- Ba2BiSbO6 [C2/m], (010) surface, 6.0 Å film: BEEF-vdW calculated E<sub>g</sub> (direct) 2.326 eV
- Ge9Si7 [P3m1], In substituting for Ge (site 6 of 9), 1 in 27: r2SCAN meta-GGA substitutional energy 0.92 eV
- monoclinic K<sub>3</sub>SiTe<sub>3</sub> [No. 12], neutral Si vacancy, 28-atom cell, from the pure elements: PET-OMat-S (machine-learned potential) defect formation energy 2.51 eV
- cubic Fr<sub>2</sub>AgAsBr<sub>6</sub> [No. 225]: r2SCAN meta-GGA lattice constant a 11.03 Å
- In3Ga5Se8 [P3m1], Sn substituting for Ga (site 4 of 5), 1 in 15: r²SCAN+D3(BJ) (remark: doubtful) total magnetic moment per cell 0.333 μ_B, maximum atom-resolved spin moment 0.053 μ_B
- AgInSe2 [R-3m]: DFT (PBEsol) average DOS within approximately ±0.2 eV of the Fermi level 0.375 states/eV per atom, mean Fermi speed 4.687 10⁵ m/s
- tetragonal BaMgO<sub>2</sub> [No. 129], (100) slab, 7.8 Å film: r²SCAN+D4 surface energy γ 1.04 J m⁻²
- monoclinic Mg<sub>3</sub>Zn<sub>4</sub>S<sub>7</sub> [No. 8], neutral Mg vacancy (site 1 of 3), 42-atom cell: DFT-LDA (remark: doubtful: the moment doesn't fit the electron count, so bands are partly filled on this k-mesh) calculated max. energy gap near E<sub>F</sub> 2.389 eV, calculated occupied-unoccupied gap 0.000 eV
- tetragonal CrCo<sub>5</sub>Al<sub>4</sub> [No. 123]: MACE-MPA-0 (machine-learned potential) mean atomic volume 11.6 Å^3/atom
- bridgmanite (MgSiO<sub>3</sub>), As-for-O substitution (4-fold site), 1 in 24: r2SCAN meta-GGA substitutional energy 11.31 eV
- tetragonal Nb<sub>2</sub>Al [No. 140], Zn-for-Al substitution, 1 in 16: WC (remark: doubtful: it includes the strain energy of another functional's geometry) substitutional energy 0.39 eV
- monoclinic Ta<sub>2</sub>W<sub>3</sub>Mo<sub>2</sub> [No. 12], Ti-for-Ta substitution, 1 in 8: r2SCAN meta-GGA substitutional energy 0.19 eV
- triclinic In<sub>3</sub>Ga<sub>3</sub>P<sub>4</sub>As<sub>2</sub> [No. 1], Si-for-As substitution (site 1 of 2), 1 in 6: BEEF-vdW (remark: doubtful: it includes the strain energy of another functional's geometry) substitutional energy 1.48 eV
- alpha-CaB<sub>2</sub>H<sub>8</sub> [No. 70], neutral B vacancy, 44-atom cell, from the pure elements: r2SCAN meta-GGA defect formation energy 3.17 eV
- rhombohedral Y<sub>2</sub>C<sub>3</sub>N<sub>6</sub> [No. 167]: B3LYP calculated max. energy gap near E<sub>F</sub> 5.545 eV, calculated occupied-unoccupied gap 5.545 eV
- monoclinic NbTe<sub>3</sub> [No. 11]: HSE06+D3(BJ) calculated bandgap 0.00 eV
- HfTeSe4 [P2/m], sheet, 4 layers: vdW-DF2 (remark: doubtful) harmonic average of the effective mass of holes over crystal directions 0.262 m0
- triclinic Pd<sub>4</sub>Au<sub>7</sub> [No. 2]: SevenNet-l3i5 (machine-learned potential) formation energy -0.09 eV/atom
- monoclinic V<sub>2</sub>Mo<sub>2</sub>S<sub>4</sub>TeSe<sub>3</sub> [No. 6]: TM (remark: doubtful: it includes the strain energy of another functional's geometry) formation energy referenced to the R3m phases of VMoS<sub>2</sub>Te<sub>2</sub> and VMoS<sub>2</sub>Se<sub>2</sub> 3.289 meV/atom
- Y4AlSe2 [Cmcm]: HSE06 hybrid DFT calculated bandgap 0.00 eV
- MgAgAs-type TiPtGe, Mg-for-Ge substitution, 1 in 8: HSE06 hybrid DFT calculated max. energy gap near E<sub>F</sub> 0.725 eV, calculated occupied-unoccupied gap 0.000 eV, total magnetic moment per cell 2 μ_B, maximum atom-resolved spin moment 0.670 μ_B
- tetragonal BaAl<sub>2</sub>Si<sub>2</sub> [No. 139], (101) slab, 8.0 Å film: r2SCAN meta-GGA E<sub>vac</sub> − E<sub>F</sub> 4.12 eV
- C14 ZrV<sub>2</sub>, Mo-for-vanadium substitution (site 2 of 2), 1 in 24: DFT-LDA average DOS within approximately ±0.4 eV of the Fermi level 1.559 states/eV per atom
- Ti6C2N [P42/mnm]: r2SCAN meta-GGA formation energy -1.02 eV/atom
- trigonal ZrNi<sub>8</sub>Zn<sub>3</sub> [No. 156], neutral Ni vacancy (site 1 of 4), 36-atom cell: r2SCAN meta-GGA average DOS within approximately ±0.4 eV of the Fermi level 0.941 states/eV per atom
- Ta<sub>5</sub>Ga<sub>3</sub>, film, in (100) orientation,, about 10 Å thick, with Al for the outermost Ga: DFT (PBEsol) average DOS within approximately ±0.2 eV of the Fermi level 0.855 states/eV per atom
- tetragonal PdCu<sub>2</sub> [No. 139], (001) slab, 4.5 Å film: DFT (PBEsol) average DOS within approximately ±0.2 eV of the Fermi level 0.456 states/eV per atom
- Cs2NaFeBr6 [I4/mmm], neutral He interstitial, 30-atom cell: DD-RSH-CAM (remark: not the ground state) calculated max. energy gap near E<sub>F</sub> 4.016 eV, calculated occupied-unoccupied gap 4.016 eV, total magnetic moment per cell 15 μ_B, maximum atom-resolved spin moment 4.392 μ_B
- tetragonal Mg<sub>2</sub>Pt [No. 140], (101) slab, 10.5 Å film: HSE06 hybrid DFT (remark: doubtful: it includes the strain energy of another functional's geometry) surface energy γ 1.20 J m⁻²
- monoclinic ordered PtSe<sub>1.4</sub>Te<sub>0.6</sub> [No. 8], atomically thin sheet, 1 layer: DFT-LDA (remark: doubtful) E<sub>vac</sub> − E<sub>VBM</sub> 5.61 eV
- Co5Ni2Ge4 [P3m1], neutral Ge-on-Co antisite (next to 1 Co, 6 Ge and 4 Ni), 33-atom cell: r2SCAN meta-GGA mean outward relaxation of the nearest neighbours around the defect 0.086 Å, maximum host-atom displacement Δr<sub>max</sub> 0.308 Å
- tetragonal Mg<sub>3</sub>Ge<sub>2</sub> [No. 127]: TM mean atomic volume 19.3 Å^3/atom